Calculated properties

HISS run on monoclinic hafnium oxide, interstitial copper atom (Cuᵢ), net spin 0 μB at charge +3 and 1 μB at charge +2 (remark: such values missed their lab check) finished: emission FWHM at 0 K for electron capture in charge state +3 = 0.62 eV
DFT (r2SCAN) run on β-silicon nitride (P6₃/m, No. 176), gold substituting for silicon (Au(Si)), net spin 0 μB at charge -1 and 1 μB at charge -2, in a metastable form at charge -1 (remark: a lower electronic state was found; such values missed their lab check) finished: emission FWHM at 0 K for electron capture in charge state -1 = 0.46 eV, emission bandwidth at 0 K for hole capture by a center of charge -2 = 0.45 eV
hybrid DFT (HSE06) run on 4H-SiC (P63mc), Cl on C's site next to a vacancy of C, on the hexagonal site of C and the hexagonal site of C, net spin 1 μB at charge +2 and 0 μB at charge +1, in a metastable form at charge +2 (remark: such values missed their lab check) finished: emission FWHM at 0 K for electron capture in charge state +2 = 0.39 eV, emission bandwidth at 0 K for hole capture by a center of charge +1 = 0.37 eV